Simulation summary

* vapor-phase conversion of HfH(CH3O)3 and SiH4 into HfH2(CH3O)2 and SiH3OCH3 by exchange of ligands: ωB97X-D3(BJ) ΔrS(298 K, 1 bar) 36.7 J/(mol K), ZPE contribution to the enthalpy of reaction 1.0 kJ mol⁻¹